DFT results

Rb₂AgSc₃F₁₂ (rubidium silver scandium fluoride) (space group #166)
functional: r2SCAN
average Rb Bader charge: 0.94 e
average Ag Bader charge: 0.80 e
average Sc Bader charge: 2.25 e
average F Bader charge: -0.79 e